RPBE gives N diffusion along the Σ11 (332)[1-10] symmetric tilt grain boundary in bcc Mo (remark: the same calculation in r2SCAN missed its lab check) a segregation energy from its most stable site in bulk Mo (negative if bound) of -2.11 eV.